Calculated properties

bare InP(110), surface P atom (bonded to H and 3 In; 0.4 Å below the adsorbate-free surface's top heavy atom) beside the adsorbed product of the step H2O → OH* + H* (H2O dissociates at a bond to H), coverage 0.68 per nm²; r2SCAN+rVV10 (remark: the product may have lower forms); length of the P–H bond 1.42 Å; min. P-In bond distance 2.53 Å; longest P–In bond length 2.66 Å